DFT results

Rh in place of one Si atom in the top plane of the Si-terminated PtSi(011) surface, axes b < a < c, Rh relaxes off the site; BEEF-vdW on rescaled rev-vdW-DF2 geometries (remark: the same calculation in rev-vdW-DF2 missed its lab check on pure metals); substitution energy of Rh for Si relative to bulk Rh and bulk Si: 1.07 eV; energy of segregation from the corresponding site 5.1 Å deep to this site (negative if favorable): -0.35 eV
Hf_Zr in ZrSi2(021) (Si-terminated, site depth 4.3 Å), cell axes ordered c < a < b; r2SCAN+rVV10 on rescaled rev-vdW-DF2 geometries (remark: the same calculation in rev-vdW-DF2 missed its lab check on pure metals); substitution energy of Hf for Zr relative to bulk Hf and bulk Zr: 0.28 eV; energy of segregation from the corresponding site 4.6 Å deep to this site (negative if favorable): 0.01 eV
Ir substituting for one Si atom in the top layer of Si/Ti-terminated TiSi(210), axes b < c < a; rev-vdW-DF2 (remark: this method missed its lab check on pure metals); substitution energy of Ir for Si relative to bulk Ir and bulk Si: 1.03 eV; energy of segregation from the corresponding site 5.0 Å deep to this site (negative if favorable): 0.27 eV
Nb on W's site in amorphous Ni55W45, mean over sites; PBEsol on r2SCAN geometries (remark: not checked against measurements; a learned potential made the glass; only 1 site gave a value); E_sub with μ_Nb and μ_W set to the bulk elements: -0.50 eV
B_Ti in a-Ti47N33O20, average over sites; RPBE on r2SCAN geometries (remark: not checked against measurements; a learned potential made the glass); E_sub with μ_B and μ_Ti set to the bulk elements: 2.58 eV
B-substituted NiAl(100) (Al-terminated, one Al → B, site depth 5.7 Å); BEEF-vdW on rescaled rev-vdW-DF2 geometries (remark: the same calculation in rev-vdW-DF2 missed its lab check on pure metals; the clean slab may be magnetic); substitutional incorporation energy (B source: gaseous BH3 minus 3/2 H2, Al sink: crystalline Al): 1.37 eV
Y on Cu's site in amorphous Cu50Zr50, mean over sites; PBEsol on r2SCAN geometries (remark: not checked against measurements; a learned potential made the glass); E_sub with μ_Y and μ_Cu set to the bulk elements: 1.40 eV
Sc-substituted Al3Ta(110) (Al-terminated, one Al → Sc, site depth 1.1 Å); r2SCAN+rVV10 on rescaled rev-vdW-DF2 geometries (remark: the same calculation in rev-vdW-DF2 missed its lab check on pure metals); substitution energy of Sc for Al relative to bulk Sc and bulk Al: 0.66 eV; energy of segregation from the corresponding site 4.0 Å deep to this site (negative if favorable): -0.17 eV
H-substituted RuAl(100) (Al-terminated, one Al → H, site depth 5.8 Å), H at the side of the vacancy, vacancy formation included; BEEF-vdW on rescaled rev-vdW-DF2 geometries (remark: the same calculation in rev-vdW-DF2 missed its lab check on pure metals); H-for-Al substitution energy vs. ½ H2(g) and bulk Al: 4.11 eV
Pt at one Ti site 4.2 Å deep in the TiN(100) slab; r2SCAN+rVV10 on rescaled rev-vdW-DF2 geometries (remark: the same calculation in rev-vdW-DF2 missed its lab check on pure metals); substitution energy of Pt for Ti relative to bulk Pt and bulk Ti: 7.67 eV
Ga_W in a-Ni55W45, average over sites; RPBE on r2SCAN geometries (remark: not checked against measurements; a learned potential made the glass; only 1 site gave a value); E_sub with μ_Ga and μ_W set to the bulk elements: -0.10 eV
one scandium atom replacing aluminum in the outermost plane of the aluminum-terminated (110) face of gamma-TiAl, orientation given in four-atom-cell notation; rev-vdW-DF2 (remark: this method missed its lab check on pure metals); substitution energy of Sc for Al relative to bulk Sc and bulk Al: 0.26 eV; energy of segregation from the corresponding site 5.5 Å deep to this site (negative if favorable): -1.26 eV
S in place of one Co atom 4.1 Å below the Al/Co-terminated CoAl(110) surface; r2SCAN+rVV10 on rescaled rev-vdW-DF2 geometries (remark: the same calculation in rev-vdW-DF2 missed its lab check on pure metals; the slab may have a lower magnetic state); substitution energy E_sub with μ_S = E(H2S) − E(H2) in the gas phase and μ_Co from FM bulk Co: 3.15 eV
N-terminated ε-TaN(10-11) with one Ta atom 0.9 Å below the surface replaced by Zn; rev-vdW-DF2 (remark: this method missed its lab check on pure metals); substitution energy of Zn for Ta relative to bulk Zn and bulk Ta: 2.22 eV; energy of segregation from the corresponding site 3.3 Å deep to this site (negative if favorable): -1.25 eV
P on Ti's site in amorphous Ru50Ti50, mean over sites; r2SCAN meta-GGA (remark: not checked against measurements; a learned potential made the glass; only 1 site gave a value); E_sub with μ_P and μ_Ti set to the bulk elements: -0.62 eV
Pt in place of one Mo atom 2.4 Å below the Si-terminated hexagonal MoSi2(10-11) surface; rev-vdW-DF2 (remark: this method missed its lab check on pure metals); substitution energy of Pt for Mo relative to bulk Pt and bulk Mo: 0.48 eV; energy of segregation from the corresponding site 4.6 Å deep to this site (negative if favorable): -0.74 eV